{"formula": "Si0.108C0.892:H glass (26 at.% H, 2.274 g/cc)", "xc": "r2SCAN+rVV10", "remark": "a learned potential made the glass; this method failed its lab check; its conductivities tend to be low", "600 K thermal conductivity by the Allen-Feldman (AF) method [W/(m·K)]": 1.58}
{"formula": "amorphous As50Se34Te16", "xc": "r2SCAN+rVV10", "remark": "a learned potential made the glass; this method failed its lab check; its conductivities tend to be low", "100 K thermal conductivity by the Allen-Feldman (AF) method [W/(m·K)]": 0.130, "150 K thermal conductivity by the Allen-Feldman (AF) method [W/(m·K)]": 0.137, "200 K thermal conductivity by the Allen-Feldman (AF) method [W/(m·K)]": 0.140, "250 K thermal conductivity by the Allen-Feldman (AF) method [W/(m·K)]": 0.142, "400 K thermal conductivity by the Allen-Feldman (AF) method [W/(m·K)]": 0.143, "500 K thermal conductivity by the Allen-Feldman (AF) method [W/(m·K)]": 0.144}
{"formula": "GeTe9 glass", "xc": "r2SCAN+rVV10", "remark": "a learned potential made the glass; this method failed its lab check; its conductivities tend to be low", "600 K thermal conductivity by the Allen-Feldman (AF) method [W/(m·K)]": 0.132}
{"formula": "Si0.441B0.103N0.456:H glass (32 at.% H, 2.419 g/cc)", "xc": "r2SCAN+rVV10", "remark": "a learned potential made the glass; this method failed its lab check; its conductivities tend to be low", "600 K thermal conductivity by the Allen-Feldman (AF) method [W/(m·K)]": 1.14}
{"formula": "Hf-Al-Ti-Y-O glass (cation ratio Hf:Al:Ti:Y = 31:30:21:18)", "xc": "r2SCAN+rVV10", "remark": "a learned potential made the glass; this method failed its lab check; its conductivities tend to be low", "600 K thermal conductivity by the Allen-Feldman (AF) method [W/(m·K)]": 1.12}
{"formula": "Zn-Ge-O glass (cation ratio Zn:Ge = 79:21)", "xc": "r2SCAN+rVV10", "remark": "a learned potential made the glass; this method failed its lab check; its conductivities tend to be low", "600 K thermal conductivity by the Allen-Feldman (AF) method [W/(m·K)]": 0.791}
{"formula": "amorphous In58Sn42 oxide", "xc": "r2SCAN+rVV10", "remark": "a learned potential made the glass; this method failed its lab check; its conductivities tend to be low", "600 K thermal conductivity by the Allen-Feldman (AF) method [W/(m·K)]": 0.901}
{"formula": "Y26.2Sc8.7Zr3.7Hf2.9O43.8N14.6 glass", "xc": "r2SCAN+rVV10", "remark": "a learned potential made the glass; this method failed its lab check; its conductivities tend to be low", "100 K thermal conductivity by the Allen-Feldman (AF) method [W/(m·K)]": 0.479, "150 K thermal conductivity by the Allen-Feldman (AF) method [W/(m·K)]": 0.654, "200 K thermal conductivity by the Allen-Feldman (AF) method [W/(m·K)]": 0.773, "250 K thermal conductivity by the Allen-Feldman (AF) method [W/(m·K)]": 0.853, "400 K thermal conductivity by the Allen-Feldman (AF) method [W/(m·K)]": 0.971, "500 K thermal conductivity by the Allen-Feldman (AF) method [W/(m·K)]": 1.00}
{"formula": "amorphous Ge47Ga19Se34", "xc": "r2SCAN+rVV10", "remark": "a learned potential made the glass; this method failed its lab check; its conductivities tend to be low", "600 K thermal conductivity by the Allen-Feldman (AF) method [W/(m·K)]": 0.287}
{"formula": "amorphous Ga79Ge21 oxide", "xc": "r2SCAN+rVV10", "remark": "a learned potential made the glass; this method failed its lab check; its conductivities tend to be low", "600 K thermal conductivity by the Allen-Feldman (AF) method [W/(m·K)]": 0.957}
{"formula": "Al27.9Sc10.2Si6.2O27.8N27.8 glass", "xc": "r2SCAN+rVV10", "remark": "a learned potential made the glass; this method failed its lab check; its conductivities tend to be low", "600 K thermal conductivity by the Allen-Feldman (AF) method [W/(m·K)]": 1.62}
{"formula": "Zr-La-Hf-O glass (cation ratio Zr:La:Hf = 58:25:17)", "xc": "r2SCAN+rVV10", "remark": "a learned potential made the glass; this method failed its lab check; its conductivities tend to be low", "600 K thermal conductivity by the Allen-Feldman (AF) method [W/(m·K)]": 0.985}
{"formula": "amorphous In83W17 oxide", "xc": "r2SCAN+rVV10", "remark": "a learned potential made the glass; this method failed its lab check; its conductivities tend to be low", "600 K thermal conductivity by the Allen-Feldman (AF) method [W/(m·K)]": 0.805}
{"formula": "amorphous Bi50Ti50 oxide", "xc": "r2SCAN+rVV10", "remark": "a learned potential made the glass; this method failed its lab check; its conductivities tend to be low", "600 K thermal conductivity by the Allen-Feldman (AF) method [W/(m·K)]": 0.842}
{"formula": "Ta-Ga-O glass (cation ratio Ta:Ga = 58:42)", "xc": "r2SCAN+rVV10", "remark": "a learned potential made the glass; this method failed its lab check; its conductivities tend to be low", "600 K thermal conductivity by the Allen-Feldman (AF) method [W/(m·K)]": 0.794}
{"formula": "GeSe3 glass", "xc": "r2SCAN+rVV10", "remark": "a learned potential made the glass; this method failed its lab check; its conductivities tend to be low", "100 K thermal conductivity by the Allen-Feldman (AF) method [W/(m·K)]": 0.126, "150 K thermal conductivity by the Allen-Feldman (AF) method [W/(m·K)]": 0.135, "200 K thermal conductivity by the Allen-Feldman (AF) method [W/(m·K)]": 0.139, "250 K thermal conductivity by the Allen-Feldman (AF) method [W/(m·K)]": 0.142, "400 K thermal conductivity by the Allen-Feldman (AF) method [W/(m·K)]": 0.144, "500 K thermal conductivity by the Allen-Feldman (AF) method [W/(m·K)]": 0.145}